{"compound": "amorphous Y2O3 on amorphous SiO2", "system": "model's 21 Y atoms bonded to six O in the amorphous Y2O3 in a stack", "method": "PBEsol on HSE06 geometries", "remark": "atoms' shifts narrowly missed their lab check; one small model of the interface", "mean initial-state Y 3d binding-energy shift (relative to the mean line inside the amorphous Y2O3) [eV]": 0.16, "lowest initial-state Y 3d binding-energy shift (relative to the mean line inside the amorphous Y2O3) [eV]": -0.54, "highest initial-state Y 3d binding-energy shift (relative to the mean line inside the amorphous Y2O3) [eV]": 0.75}